First-principles data

Compound  Symmetry  Theory  Bare plasma frequency ω_pl [eV]  rms electron group velocity at E_F [×10⁵ m/s]  Electrical resistivity times electron MFP [×10⁻¹⁶ Ω m²]  Smallest principal plasma frequency [eV]  Largest intraband plasma frequency [eV]  ρλ along the most favorable axis [×10⁻¹⁶ Ω m²]
TaV3C  Pnma  r2SCAN  3.61  3.25  13.3  2.78  4.64  8.18